According to PBEsol, a neutral vacancy on the zinc sublattice (V_Zn) (site 4 of 4) in CdZn4Te5 (space group Cm) (30-atom simulation cell, with respect to the elemental phases) has an E_f of 2.2 eV.